Computed values

Crystal & System & Functional & Remark & Result \\
\hline
reaction HF + GeF3(SiH3) → GeF4 + SiH4 in aqueous solution & 1 molar in pure water, molecules treated as undissociated, explicit solvent omitted & LC-ωPBE-D3(BJ)/SMD//B3LYP-D4 & checked against only a few measurements; the continuum hydrates HF too weakly & Gibbs energy of reaction at 25 °C 12.8 kJ/mol \\
three-coordinated Si defect (2 × Si, 1 × O neighbors) near the interface of Si(001) with a SiO2/HfO2 stack, SiO2 next to the Si & 0.6 Å into the Si from interface 1, the upper (001) face of Si against SiO2, total charge 0, reaction: Si• + H2O → Si-OH + H & HISS & one path at one site in one model; the released atom ends up bonded, not free; an end point may not be fully relaxed; the path dips below its end; not checked against measurements & reverse barrier 0.77 eV \\